Calculated properties

ωB97X-D3(BJ) predicts that the activated complex of the gas-phase reaction in which SiHCl₃ silylates TaF₅ to yield Ta(SiCl₃)F₄ and HF (on the singlet potential energy surface) has a Ta-F distance (breaking bond) of 2.21 Å, a Ta-F Mayer bond order (breaking bond) of 0.40, a H-Si distance (breaking bond) of 1.94 Å, a H-Si Mayer bond order (breaking bond) of 0.28, a Ta-Si distance (forming bond) of 2.81 Å and a Ta-Si Mayer bond order (forming bond) of 0.46. ωB97X-D3(BJ) gives gaseous TaF2⁺ (triplet, cation of: tantalum difluoride) a Ta-F distance (center to ligand) of 1.809 Å and a F-Ta-F angle of 125 degrees. ωB97X-D3(BJ) gives the product-side complex on the gas-phase silylation pathway from TaF₅ + SiHCl₃ to Ta(SiCl₃)F₄ + HF (in the singlet electronic state) a Ta-F distance (bond that the reaction breaks) of 2.28 Å, a Ta-F Mayer bond order (bond that the reaction breaks) of 0.30, a H-Si distance (bond that the reaction breaks) of 2.65 Å, a H-Si Mayer bond order (bond that the reaction breaks) of 0.00, a Ta-Si distance (bond that the reaction forms) of 2.69 Å and a Ta-Si Mayer bond order (bond that the reaction forms) of 0.81. ωB97X-D3(BJ) predicts that gaseous TaF3⁺ (doublet, cation of: tantalum trifluoride) has a Ta-F distance (center to ligand) of 1.810 Å and a F-Ta-F angle of 120 degrees. ωB97X-D3(BJ) gives gaseous TaFCl3⁺ (singlet, cation of: trichlorofluorotantalum) a Ta-F distance of 1.811 Å, a Ta-Cl distance (center to ligand) of 2.201 Å, a Cl-Ta-Cl angle of 109 degrees, a smallest Cl-Ta-F angle of 109 degrees and a largest Cl-Ta-F angle of 110 degrees. ωB97X-D3(BJ) gives the protolytic cleavage of a ligand from TaF₅ by (CH₃)₂NNH₂ yielding Ta(CH₃N(CH₃)NH)F₄ and HF in the gas phase a Ta-F distance (reacting bond in the first reactant) of 1.85 Å, a Ta-F Mayer bond order (reacting bond in the first reactant) of 1.07, a Hirshfeld charge on the Ta in the first reactant of 1.04 e, a H-N distance (reacting bond in the second reactant) of 1.01 Å and a H-N Mayer bond order (reacting bond in the second reactant) of 0.99. ωB97X-D3(BJ) gives the gas-phase abstraction pathway from TaF₅ + SiH₃ to TaF₄ + SiH₃F a Ta-F distance (reacting bond in the first reactant) of 1.85 Å, a Ta-F Mayer bond order (reacting bond in the first reactant) of 1.07 and a Hirshfeld charge on the Ta in the first reactant of 1.04 e. ωB97X-D3(BJ) predicts that gaseous TaFCl⁺ (triplet, cation of: chlorofluorotantalum) has a Ta-F distance of 1.810 Å, a Ta-Cl distance of 2.197 Å and a Cl-Ta-F angle of 122 degrees. ωB97X-D3(BJ) gives the protolytic cleavage of a ligand from TaF₅ by CH₃CH(CH₃)OH yielding Ta(CH₃CH(CH₃)O)F₄ and HF in the gas phase a Ta-F distance (reacting bond in the first reactant) of 1.85 Å, a Ta-F Mayer bond order (reacting bond in the first reactant) of 1.07, a Hirshfeld charge on the Ta in the first reactant of 1.04 e, a H-O distance (reacting bond in the second reactant) of 0.96 Å and a H-O Mayer bond order (reacting bond in the second reactant) of 0.98. ωB97X-D3(BJ) gives the transition state of the gas-phase silylation TaF5 + SiH4 → Ta(SiH3)F4 + HF (singlet path) a Ta-F distance (breaking bond) of 2.33 Å, a Ta-F Mayer bond order (breaking bond) of 0.29, a H-Si distance (breaking bond) of 2.24 Å, a H-Si Mayer bond order (breaking bond) of 0.11, a Ta-Si distance (forming bond) of 2.66 Å and a Ta-Si Mayer bond order (forming bond) of 0.88. ωB97X-D3(BJ) predicts that the reactant complex of the gas-phase ligand exchange TaF5 + SiH2Cl2 → TaHF4 + SiHCl2F (singlet) has a Ta-F distance (bond that the reaction breaks) of 1.90 Å, a Ta-F Mayer bond order (bond that the reaction breaks) of 0.92, a Si-H distance (bond that the reaction breaks) of 1.47 Å, a Si-H Mayer bond order (bond that the reaction breaks) of 0.95, a Ta-H distance (bond that the reaction forms) of 3.68 Å and a Ta-H Mayer bond order (bond that the reaction forms) of 0.00. ωB97X-D3(BJ) gives the transition state for the gas-phase abstraction reaction TaF₅ + CH₃ → TaF₄ + CH₃F (S = 1/2 pathway) a Ta-F distance (breaking bond) of 2.02 Å, a Ta-F Mayer bond order (breaking bond) of 0.61, a C-F distance (forming bond) of 1.81 Å and a C-F Mayer bond order (forming bond) of 0.31. ωB97X-D3(BJ) predicts that the gas-phase insertion TaF5 + SiF2 → Ta(SiF3)F4 has a Ta-F distance (reacting bond in the first reactant) of 1.85 Å, a Ta-F Mayer bond order (reacting bond in the first reactant) of 1.07 and a Hirshfeld charge on the Ta in the first reactant of 1.04 e. PBE0-D3(BJ) gives gaseous TaF2 (remark: a ground state's spin is unsure) a Ta-F distance (centre to ligand) of 1.874 Å, an intrinsic atomic orbital charge on the central Ta of 1.00 e and a Bader charge on the central Ta of 1.45 e. ωB97X-D3(BJ) predicts that an intermediate of the gas-phase ligand exchange TaF5 + AlH(CH3)2 → TaHF4 + Al(CH3)2F (singlet, with both the old and the new bonds) has a Ta-F distance (bond that the reaction breaks) of 2.07 Å, a Ta-F Mayer bond order (bond that the reaction breaks) of 0.49, a Al-H distance (bond that the reaction breaks) of 1.76 Å, a Al-H Mayer bond order (bond that the reaction breaks) of 0.36, a Ta-H distance (bond that the reaction forms) of 1.92 Å and a Ta-H Mayer bond order (bond that the reaction forms) of 0.58. ωB97X-D3(BJ) predicts that the gas-phase silylation TaF5 + SiHCl3 → Ta(SiCl3)F4 + HF has a Ta-F distance (reacting bond in the first reactant) of 1.85 Å, a Ta-F Mayer bond order (reacting bond in the first reactant) of 1.07, a Hirshfeld charge on the Ta in the first reactant of 1.04 e, a H-Si distance (reacting bond in the second reactant) of 1.47 Å and a H-Si Mayer bond order (reacting bond in the second reactant) of 0.94.